Computed values

crystal; system; functional; remark; result
amorphous In3GaZn2O8 with an amorphous HfO2 overlayer; "O atom (bonded to 1 Sn at 2.06 Å, 1 Zn at 2.22 Å and 2 In at 2.25 to 2.40 Å; bonded to the added Sn; 4.5 Å into the amorphous In3GaZn2O8 from the interface) at Sn on In's site with added H (charge +2; 4.4 Å into the amorphous In3GaZn2O8 from the interface) in a stack"; PBEsol ΔSCF on HSE06 geometries; "atoms' shifts narrowly missed their lab check; one small model of the interface"; "ΔBE (O 1s, same atom, with defect minus without) 0.59 eV; initial-state term of ΔEB(O 1s) relative to the same atom in the defect-free model 0.72 eV; final-state component of the O 1s CLS vs. the same atom in the defect-free cell -0.13 eV"
bare W(110) slab; O atom (bonded to C, and to 2 W of the surface) of intact adsorbed acetic acid, θ = 0.88 nm⁻²; RPBE ΔSCF on r2SCAN+rVV10 geometries; "not checked against measurements; at best metastable, as a reacted form is lower"; O 1s binding energy shift relative to O bonded to C in gas-phase AcOH (work function of the adsorbate-free surface added) -1.80 eV
a-GaZnO (Ga:Zn = 1:2); "O atom (of a hydroxyl; neighbours Ga at 1.92 Å (which has 4 O), Zn at 2.08 Å (4 O), Zn at 2.22 Å (5 O); H at 0.970 Å; 0.97 Å from the defect) at interstitial H (charge +1; as a hydroxyl; nearest metals Ga at 2.4 Å, Zn at 2.5 Å, Zn at 2.6 Å, Ga at 2.8 Å and Zn at 3.1 Å)"; r2SCAN ΔSCF; "a learned potential made the glass; without the cell's charged background, about 0.2 eV higher per unit of positive charge"; O 1s XPS binding energy shift vs. the mean over O atoms in the defect-free film 2.35 eV
low-density a-InGaZnO4 (ρ = 5.24 g/cm³); "O atom (neighbours Ga at 1.78 Å (which has 4 O), Zn at 1.97 Å (4 O), Zn at 1.97 Å (3 O); 2.96 Å from the defect) at an O vacancy holding two H (charge 0; as two H on metals; the missing O was bonded to 2 Ga and 1 Zn; nearest metals Zn at 1.7 Å, Ga at 2.0 Å, Ga at 2.7 Å, Zn at 2.8 Å and Zn at 3.5 Å)"; HSE06 ΔSCF on r2SCAN geometries; "not checked against measurements; a learned potential made the glass; includes a lasting rearrangement of the glass"; O 1s XPS binding energy shift vs. the mean over O atoms in the defect-free film 0.23 eV